Computed values

According to r2SCAN, substitutional zinc on the carbon site (ZnC) in Ti3SiC2 (P63/mmc) has a Zn Bader charge of -1.00 e, a Zn magnetic moment of 0 μB, a relaxation volume of 12.9 Å³ and a minimum Zn-Ti distance of 2.31 Å. At the r2SCAN on r2SCAN+rVV10 geometries level, a surface Zn atom (bonded to 3 O, and to C of the adsorbate; 1.0 Å below the adsorbate-free surface's top heavy atom) beside reacted AlMe3 (split into C2H6Al (on O) and CH3 (on Zn)) on hydroxylated w-ZnO(0001) with a bridging OH coverage of 5.6 nm⁻² (coverage 0.92 per nm²) (remark: the slab has an unscreened polarization field; other products may be lower) shows a ground-state Bader charge of Zn of 1.10 e and a final-state Bader charge of Zn, including the core-hole charge of 1.68 e. At the r2SCAN level, a complex of a selenium vacancy defect and a hydrogen interstitial defect (Vac_Se–H_i) in zinc-blende ZnSe (F-43m) (charge -1, atom: Zn with 1 Zn at 2.44 Å and 3 Se at 2.54 to 2.87 Å, 1.9 Å from the defect) (remark: the vacancy's electrons may be shared out unevenly) shows a ground-state Bader charge of Zn of 0.46 e and a Bader charge difference Δq of Zn (defective minus pristine crystal) of -0.34 e. At the r2SCAN level, Cl on S's site next to a vacancy of S in zinc-blende ZnS (F-43m) (charge +1) shows a q_Bader(Zn) for one atom 1.2 Å from the defect center of 0.46 e, an average partial charge from Bader analysis of 2 zinc atoms 2.7 Å away from the defect center of 0.74 e, an average partial charge from Bader analysis of 2 sulfur atoms 3.1 Å away from the defect center of -0.93 e, an average partial charge from Bader analysis of 2 zinc atoms 3.2 Å away from the defect center of 0.97 e, an average partial charge from Bader analysis of 2 sulfur atoms 3.2 Å away from the defect center of -0.93 e and an average partial charge from Bader analysis of 2 sulfur atoms 4.2 Å away from the defect center of -0.93 e.